Calculated properties

Calculations on a native Si interstitial in β-CSi (3C, q = +3, Td) with HSE06 at r²SCAN's lattice yield a mean Si–C distance (defect Si to 4 C neighbours) of 1.828 Å.